DFT results

Formula	Space group	System	Method	Remark	Onset temperature of the fully disordered phase (DFT-scaled ML-potential cluster expansion) [K]
CuIn2PS2	I-4m2, no. 119	pair: Cu In	PET-MAD scaled to r2SCAN, in a cluster expansion on structures that the potential relaxed and DFT didn't	or higher	4000